Simulation summary

1. Pt$_2$Pb$_5$ in R$\bar{3}$m: r2SCAN meta-GGA elastic stiffness constant C$_{33}$ 72.19 GPa, elastic stiffness constant C$_{44}$ 23.43 GPa, ν$_{VRH}$ 0.393, polycrystalline longitudinal elastic wave velocity v$_l$ 2.639 km/s, speed of sound (shear waves, polycrystal) 1.109 km/s, Debye temperature (elastic) 124.5 K
2. Ag$_2$TiCl$_6$ in R$\bar{3}$: rev-vdW-DF2 reciprocal of the direction-averaged inverse hole effective mass 1.795 m0, arithmetic mean of the Voigt and Reuss shear moduli 7.85 GPa, modulus of elasticity (Hill average) 21.33 GPa, elastic stiffness constant C$_{11}$ 36.46 GPa, elastic stiffness constant C$_{12}$ 23.61 GPa
3. MgTa$_2$B$_6$ in P6/mmm: DFT (PBEsol) formation energy -0.60 eV/atom
4. LaLuV$_2$O$_8$ in I$\bar{4}$m2: HSE06+BSE (remark: doubtful) binding energy of the first direct exciton 1.122 eV, E$_{opt}$ (first bright exciton) 3.886 eV, refractive index n at 589 nm with electron-hole interaction 2.149
5. MgZrN2 in I41/amd: HSEsol theoretical bandgap energy 1.50 eV
6. Nb$_5$Te$_4$ in I4/m, +2% [001] uniaxial strain: DFT-LDA theoretical bandgap energy 0.00 eV
7. NbSi$_2$C$_3$ in P3m1: r2SCAN meta-GGA density of electronic states g(E) within roughly 0.4 eV on either side of the Fermi level 0.204 states/eV per atom
8. Mg4SnSe5 in R-3m, +1.12% shear strain between [0001] and [11-20]: DFT (PBEsol) reciprocal of the direction-averaged inverse hole effective mass 0.593 m0, energy difference ΔE with respect to the unstrained lattice 0.364 meV per atom, σ$_{shear}$ 0.483 GPa